[RPBE//r2SCAN+rVV10] bare Cu(111), reaction C4H9S* + H2 → Et2S + H* at a full inhibitor layer of diethyl sulfide (bound by Et2S → C4H9S* + ½ H2; 2.7 per nm²), 1.48 nm² cell (remark: r2SCAN+rVV10 missed its lab check on layers' densities and losses; other bonds change too): reaction energy from the separated reactants to the separated products = -1.73 eV, E_des of the gaseous product = -0.94 eV
[transition-state theory on r2SCAN+rVV10] clean (100)-oriented TiN surface, bis(ethylcyclopentadienyl)ruthenium adsorbed on a full inhibitor layer of imidazole (bound by imidazole → C3H3N2* + ½ H2; 3.9 per nm²), less one molecule per cell,, lateral cell area: 1.78 nm² (remark: not checked against measurements; the inhibitors move aside, over an unknown barrier; with estimated vibrations): activation energy for molecular desorption from the Arrhenius equation at 250 °C = 1.48 eV, base-10 logarithm of the Arrhenius A factor for non-dissociative desorption in s⁻¹ at 250 °C = 17.8, log10(k_des/s⁻¹) for molecular desorption at 150 °C = 0.2, log10(k_des/s⁻¹) for molecular desorption at 250 °C = 3.6, log10(k_des/s⁻¹) for molecular desorption at 350 °C = 5.8